Cr5O8 (space group #12) / r²SCAN+U / plasma energy ħω_p 1.22 eV / root-mean-square Fermi velocity 1.11 ×10⁵ m/s / product of resistivity and mean free path 39.0 ×10⁻¹⁶ Ω m² / ħω_p,min 0.75 eV / Drude plasma energy (maximum over directions) 1.68 eV / ρ × λ (best axis) 22.6 ×10⁻¹⁶ Ω m²
Nb2VB2 (space group P4/mbm) / r²SCAN / plasma energy ħω_p 4.11 eV / root-mean-square Fermi velocity 4.82 ×10⁵ m/s / product of resistivity and mean free path 15.1 ×10⁻¹⁶ Ω m² / ħω_p,min 3.88 eV / Drude plasma energy (maximum over directions) 4.54 eV / ρ × λ (best axis) 12.7 ×10⁻¹⁶ Ω m²
Ba6AgIn3 (space group #11) / r²SCAN / plasma energy ħω_p 1.53 eV / root-mean-square Fermi velocity 2.35 ×10⁵ m/s / product of resistivity and mean free path 53.3 ×10⁻¹⁶ Ω m² / ħω_p,min 1.19 eV / Drude plasma energy (maximum over directions) 1.68 eV / ρ × λ (best axis) 45.2 ×10⁻¹⁶ Ω m²
Pd2TiAl (space group #123) / r²SCAN / plasma energy ħω_p 4.75 eV / root-mean-square Fermi velocity 5.16 ×10⁵ m/s / product of resistivity and mean free path 11.9 ×10⁻¹⁶ Ω m² / ħω_p,min 4.48 eV / Drude plasma energy (maximum over directions) 4.88 eV / ρ × λ (best axis) 10.6 ×10⁻¹⁶ Ω m²